intermetallic WAu₃ in Pmmn, #59, -0.75% uniaxial strain along [010] by DFT (r2SCAN) -> longest distance from W to its first shell of neighbours 2.985 Å, mean transverse strain 0.269 %
WGeO₄ in Pnna, #52, -2% biaxial strain in the (001) plane by DFT (r2SCAN) -> longest distance from W to its first shell of neighbours 2.077 Å, strain normal to the (001) plane 1.556 %